Task: estimate the DFT-HSE06 result for Fe3LaB4O12 [R32] (biaxially strained by -0.75% in the (0001) plane) (remark: not the ground state).
Answer: magnetic moment 0.8 μB per atom

Q: What does DFT-PBE give for SnIn4 [C2/m] (biaxially strained by -1.5% in the (001) plane) (remark: doubtful)?
A: The energy relative to the unstrained cell is 4.012 meV/atom.